A15 Mo3Si, (001)-oriented single crystal, current direction [100], completely diffuse boundary scattering at the surfaces | r2SCAN + a Boltzmann size-effect model (remark: not checked against measurements; its bulk resistivity comes from a calculation that missed its lab check) | thin-film resistivity at 295 K (5 nm thick): 23.2 μΩ cm | thin-film resistivity at 295 K (10 nm thick): 18.0 μΩ cm | thin-film resistivity at 295 K (20 nm thick): 15.3 μΩ cm
C11b MoSi2, (001)-oriented single crystal, current in the (001) plane at 90° to [100], completely diffuse boundary scattering at the surfaces | r2SCAN + a Boltzmann size-effect model (remark: not checked against measurements; its bulk resistivity comes from a calculation that missed its lab check) | thin-film resistivity at 295 K (5 nm thick): 31.5 μΩ cm | thin-film resistivity at 295 K (10 nm thick): 26.3 μΩ cm | thin-film resistivity at 295 K (20 nm thick): 23.0 μΩ cm
AuAl (P21/m), (010)-oriented single crystal, current in the (010) plane at 90° to [100], completely diffuse boundary scattering at the surfaces | r2SCAN + a Boltzmann size-effect model (remark: not checked against measurements; its bulk resistivity comes from a calculation that missed its lab check) | thin-film resistivity at 295 K (5 nm thick): 15.0 μΩ cm | thin-film resistivity at 295 K (10 nm thick): 11.6 μΩ cm | thin-film resistivity at 295 K (20 nm thick): 9.79 μΩ cm
Cd3In (Pm-3m), orientation-averaged, single crystal, diffuse surface scattering (p = 0) | PBEsol + a Boltzmann size-effect model (remark: not checked against measurements; its bulk resistivity comes from a calculation that missed its lab check; the lattice has imaginary phonons at 295 K in one or more functionals) | thin-film resistivity at 295 K (5 nm thick): 15.5 μΩ cm | thin-film resistivity at 295 K (10 nm thick): 11.8 μΩ cm | thin-film resistivity at 295 K (20 nm thick): 9.76 μΩ cm | thin-film resistivity at 295 K (50 nm thick): 8.57 μΩ cm
W2CoB2 (Immm), (010)-oriented single crystal, current in the (010) plane at 90° to [100], completely diffuse boundary scattering at the surfaces | r2SCAN + a Boltzmann size-effect model (remark: not checked against measurements; its bulk resistivity comes from a calculation that missed its lab check) | thin-film resistivity at 295 K (5 nm thick): 42.9 μΩ cm | thin-film resistivity at 295 K (10 nm thick): 33.7 μΩ cm | thin-film resistivity at 295 K (20 nm thick): 29.0 μΩ cm
alpha-Ti, orientation-averaged, single crystal, diffuse surface scattering (p = 0) | PBEsol + a Boltzmann size-effect model (remark: the lattice has imaginary phonons at 295 K in one or more functionals) | thin-film resistivity at 295 K (5 nm thick): 59.6 μΩ cm | thin-film resistivity at 295 K (10 nm thick): 53.7 μΩ cm | thin-film resistivity at 295 K (20 nm thick): 50.9 μΩ cm | thin-film resistivity at 295 K (50 nm thick): 49.3 μΩ cm
θ-CuAl2, orientation-averaged, single crystal, diffuse surface scattering (p = 0) | r2SCAN + a Boltzmann size-effect model (remark: not checked against measurements; its bulk resistivity comes from a calculation that missed its lab check) | thin-film resistivity at 295 K (5 nm thick): 12.8 μΩ cm | thin-film resistivity at 295 K (10 nm thick): 9.32 μΩ cm | thin-film resistivity at 295 K (20 nm thick): 7.38 μΩ cm | thin-film resistivity at 295 K (50 nm thick): 6.16 μΩ cm
ScRu2 (P63/mmc), (10-11) top surface, current along [-12-10], single crystal with fully diffuse surfaces | r2SCAN + a Boltzmann size-effect model (remark: not checked against measurements; its bulk resistivity comes from a calculation that missed its lab check) | thin-film resistivity at 295 K (5 nm thick): 88.2 μΩ cm | thin-film resistivity at 295 K (10 nm thick): 80.9 μΩ cm | thin-film resistivity at 295 K (20 nm thick): 77.4 μΩ cm
half-Heusler NiZnSb, orientation-averaged, single crystal, diffuse surface scattering (p = 0) | RPBE + a Boltzmann size-effect model (remark: not checked against measurements; its bulk resistivity comes from a calculation that missed its lab check) | thin-film resistivity at 295 K (5 nm thick): 20.2 μΩ cm | thin-film resistivity at 295 K (10 nm thick): 15.3 μΩ cm | thin-film resistivity at 295 K (20 nm thick): 12.7 μΩ cm | thin-film resistivity at 295 K (50 nm thick): 11.1 μΩ cm
CuAuSn (I4/mmm), (110)-oriented single crystal, current in the (110) plane at 90° to [1-10], completely diffuse boundary scattering at the surfaces | r2SCAN + a Boltzmann size-effect model (remark: not checked against measurements; its bulk resistivity comes from a calculation that missed its lab check) | thin-film resistivity at 295 K (5 nm thick): 26.3 μΩ cm | thin-film resistivity at 295 K (10 nm thick): 21.4 μΩ cm | thin-film resistivity at 295 K (20 nm thick): 18.5 μΩ cm
AlB2-type ScB2 (P6/mmm), (0001) top surface, current in that plane and perpendicular to [11-20], single crystal with fully diffuse surfaces | r2SCAN + a Boltzmann size-effect model (remark: not checked against measurements; its bulk resistivity comes from a calculation that missed its lab check) | thin-film resistivity at 295 K (5 nm thick): 16.1 μΩ cm | thin-film resistivity at 295 K (10 nm thick): 12.3 μΩ cm | thin-film resistivity at 295 K (20 nm thick): 10.3 μΩ cm
CaCu5-type YCu5, orientation-averaged, single crystal, diffuse surface scattering (p = 0) | r2SCAN + SOC + a Boltzmann size-effect model (remark: not checked against measurements; its bulk resistivity comes from a calculation that missed its lab check) | thin-film resistivity at 295 K (5 nm thick): 20.9 μΩ cm | thin-film resistivity at 295 K (10 nm thick): 15.5 μΩ cm | thin-film resistivity at 295 K (20 nm thick): 12.6 μΩ cm | thin-film resistivity at 295 K (50 nm thick): 10.9 μΩ cm